| crystal | symmetry | case | functional | remark | result |
|---|---|---|---|---|---|
| BaCaCu2Si2 | P-3m1, #164 | neutral interstitial Ca (Ca_i), cell size N_atoms = 24 | HSE06 | - | density of states N(E) averaged over approximately EF ± 0.4 eV 0.337 states/eV per atom |
| tetragonal Cr2B | - | O substitutional on B (O_B), dopant: O, 25% | r2SCAN+rVV10 | - | density of states N(E) averaged over approximately EF ± 0.4 eV 0.819 states/eV per atom |
| La2Rh3PdGa4 | C222, #21 | Sn substitutional on Ga (Sn_Ga) (site 1 of 3), 1 in every 12 substituted | mBEEF | - | density of states N(E) averaged over approximately EF ± 0.4 eV 0.591 states/eV per atom |
| TaNb3As2P2 | C2, #5 | neutral As vacancy (V_As) (site 1 of 2), cell size N_atoms = 32 | r2SCAN | - | density of states N(E) averaged over approximately EF ± 0.4 eV 0.350 states/eV per atom |
| Ca2Pt4ZnSi3 | P-4m2, #115 | neutral Pt vacancy (V_Pt) (site 2 of 3), cell size N_atoms = 40 | HSE03 | - | density of states N(E) averaged over approximately EF ± 0.4 eV 0.416 states/eV per atom |
| Cu2VS4 | - | P substitutional on S (P_S) in a sheet, 1 in every 16 substituted | PBEsol | - | density of states N(E) averaged over approximately EF ± 0.4 eV 0.349 states/eV per atom |
| W2B | I4/mcm | Cr substituting for W, 1 in 16 | r2SCAN | - | density of states N(E) averaged over approximately EF ± 0.4 eV 0.525 states/eV per atom |
| Pt2NiAl3 | P-4m2, #115 | Ga substitutional on Pt (Ga_Pt), 1 in every 8 substituted | r2SCAN | - | density of states N(E) averaged over approximately EF ± 0.4 eV 0.504 states/eV per atom |
| TaNbW6 | Cmmm, #65 | - | r2SCAN+rVV10+SOC | - | density of states N(E) averaged over approximately EF ± 0.4 eV 0.380 states/eV per atom |
| NiAu2Sb6 | P-31m, #162 | - | PBEsol | - | density of states N(E) averaged over approximately EF ± 0.4 eV 0.429 states/eV per atom |
| Ga4Sb3As | Cm, #8 | - | PBEsol | - | density of states N(E) averaged over approximately EF ± 0.4 eV 0.055 states/eV per atom; E_mix (ref. GaAs and GaSb, both P63mc) 22.87 meV atom⁻¹ |
| HfZr3N2 | Cmmm, #65 | - | PBEsol | - | density of states N(E) averaged over approximately EF ± 0.4 eV 0.499 states/eV per atom |
| Nb6SnWS16 | Pm, #6 | - | r2SCAN+D3(BJ) | doubtful: the average over energy may be far from the value at the Fermi level itself, and can even change the other way | density of states N(E) averaged over approximately EF ± 0.4 eV 0.604 states/eV per atom |
| Zr2TiSnTe8 | P2/m, #10 | - | HSE06+D3(BJ) | - | density of states N(E) averaged over approximately EF ± 0.4 eV 0.297 states/eV per atom |
| PuBi | Fm-3m | W substituting for Pu, 1 in 16 | r2SCAN | - | density of states N(E) averaged over approximately EF ± 0.4 eV 1.385 states/eV per atom; spin polarization around the Fermi energy 93.93 %; maximum local spin moment 5.229 Bohr magnetons |
| MgScZn3 | P21/m, #11 | neutral interstitial Sc (Sc_i), cell size N_atoms = 40 | HSE06 | - | density of states N(E) averaged over approximately EF ± 0.4 eV 0.384 states/eV per atom |